Calculated properties

With r2SCAN+rVV10, we obtain for Cs2SiIBr5 in I4mm an electron density of states mass of 0.43 m_e, an effective density of conduction states at 300 K of 7e+18 per cm³, a distance to the next conduction band of 3.60 eV, a hole mass of 1.4 m_e, a hole density of states mass of 2.7 m_e and an effective density of valence states at 300 K of 1.1e+20 per cm³.